r2SCAN+rVV10 predicts that trigonal KLiSbBr₆ (P312, trigonal) has a m_e* (∥ ab) of 2.6 m_e and an electron mass parallel to the c-axis of 3.4 m_e.
r2SCAN gives orthorhombic HgZn₃S₄ (Pmn2₁, orthorhombic) an electron mass parallel to the c-axis of 0.17 m_e, a m_e*[100] of 0.19 m_e and a m_e*[010] of 0.21 m_e.
r2SCAN+rVV10 predicts that BaSr2PbCl8 (Pmmm) has a m_e*[100] of 0.71 m_e and a m_e*[010] of 1.2 m_e.
r2SCAN+rVV10 gives Na2USnSe4 (P2/m) a m_e*[010] of 3.6 m_e.
r2SCAN predicts that monoclinic FrS₂AtO₈ (C2/m, monoclinic) has a m_e*[010] of 0.34 m_e, an effective mass of electrons at an angle of 13° to the normal of the ab plane of 4.1 m_e and a m_e* (13° from [100]) of 12 m_e.
r2SCAN+U gives monoclinic Ca₂FeNbO₆ (P2₁/c, monoclinic) a m_e*[010] of 2.2 m_e, an electron effective mass at 21° from the normal to the bc plane of 3.3 m_e and an electron effective mass along [10−1] of 19 m_e.
r2SCAN+rVV10 gives triclinic C₄H₁₂Cl₃N₄O₂Rh (P-1, triclinic) an electron effective mass at 16° from the normal to the bc plane of 6.3 m_e and an electron effective mass m_e* at 13° to [011] of 10 m_e.
r2SCAN+rVV10 predicts that monoclinic C₂H₆ClNO₄S₂ (P2₁/c, monoclinic) has an electron effective mass at 6° from the normal to the bc plane of 0.88 m_e, an electron effective mass along a direction 6° from [001] of 8.2 m_e and a m_e*[010] of 11 m_e.